Compound	Case	Functional	Remark	Mean bulk-based ionization potential (IP) of the top and bottom surfaces [eV]
vacuum-separated Hf₀.₅Zr₀.₅O₂ (211) slab containing 3 cation planes and constructed from the antipolar orthorhombic structure (space group Pbca)	indexed on a 10.0 × 5.2 × 5.1 Å cell, Hf and Zr in alternate planes, bare	r2SCAN+rVV10	the same calculation in HSE06 missed its lab check; the k-mesh can miss a band edge	7.49
vacuum-separated HfO₂ (100) slab containing 6 cation planes and constructed from the antipolar orthorhombic structure (space group Pbca)	indexed on a 10.0 × 5.2 × 5.0 Å cell, with 2 NH3 taken up on each face per 26 Å² cell	HSE06 on r2SCAN+rVV10 geometries	this method missed its lab check; sensitive to the arrangement of H; the k-mesh can miss a band edge	6.10